DFT results

optB88-vdW//rev-vdW-DF2 gives NH₂NH adsorbed on the Ir(111) surface with 1.2 preadsorbed EtCp ligands per nm² (surface cell area 1.61 nm²) (remark: the same calculation in rev-vdW-DF2 missed its lab check on clean surfaces) a reaction energy of formation from gaseous NH₃ and gaseous H₂ of 0.77 eV.
optB88-vdW//rev-vdW-DF2 gives cyclo-CCHCHCHCHCH adsorbed on the Si/Ti-terminated Ti₅Si₃(0001) surface (remark: the same calculation in rev-vdW-DF2 missed its lab check; the program warned about an electronic state) a reaction energy of formation from gaseous CH₄ and gaseous H₂ of 5.05 eV.